Compound & Symmetry & Case & Functional & Remark & Result \\
\hline
Ru$_{4}$RhAg & P$\bar{6}$m2 & - & PET-MAD-S 1.6 (machine-learned potential) & without LO-TO splitting & top optical phonon 266 cm⁻¹ \\
Ca$_{3}$ZnO$_{4}$ & Cmmm & -0.8% uniaxial strain along [001] & PBEsol & - & calculated band gap 3.00 eV \\
Cd2SSe & I41/amd & +1.5% biaxial strain in the (001) plane & CHGNet 0.3.0 (machine-learned potential) & - & volume 22.7 Å³ per atom \\
SrAuCuSi$_{2}$ & I$\bar{4}$m2 & +1.6% uniaxial strain along [001], other dimensions held & HSE06 & without LO-TO splitting & top optical phonon 351 cm⁻¹ \\
LiZrSe$_{2}$ & P$\bar{3}$m1 & +0.75% uniaxial strain along [0001] & MACE-MPA-0 (machine-learned potential) & without LO-TO splitting & top optical phonon 297 cm⁻¹ \\
GaAl2As3 & I-4m2 & +2.4% biaxial strain in the (110) plane & LDA & - & energy relative to the unstrained cell 8.695 meV/atom; mean in-plane stress, positive in tension 2.540 GPa \\
PbSnSSe & R3m & - & LDA & - & elastic constant C44 54.91 GPa; Poisson's ratio (Hill average) 0.254; longitudinal speed of sound in a polycrystal 3.869 km/s; transverse speed of sound in a polycrystal 2.221 km/s; elastic Debye temperature 251.0 K \\
HgK$_{2}$SSe$_{3}$Sn & Cm & - & PBEsol & - & energy of formation -0.68 eV per atom \\
Mg$_{2}$AlSn & I4/mmm & - & SCAN+rVV10 & - & volume 20.8 Å³ per atom \\
SnC & P4$_{2}$/mnm & - & PBEsol & - & volume 16.7 Å³ per atom \\
NbPd$_{4}$ & I4/m & - & LDA & - & density of states within about 0.2 eV of the Fermi level 0.800 states/eV per atom \\
RuSbAs & Pmn2$_{1}$ & - & PBEsol & doubtful: the gap is so narrow that the bands may be inverted & mean electron mass 0.71 electron masses \\
TiOsGa2 & F-43m & - & LAK & - & density of states within about 0.2 eV of the Fermi level 0.110 states/eV per atom \\
Ba$_{2}$Ag & P$\bar{3}$m1 & - & SOGGA & - & volume 48.1 Å³ per atom \\
InGaPAs & P222$_{1}$ & - & revPBE0 & - & calculated band gap 1.76 eV \\
ZrGeO$_{4}$ & I4$_{1}$md & on the lattice of ZrPbO4 & evGW0@r2SCAN & - & calculated band gap 2.57 eV \\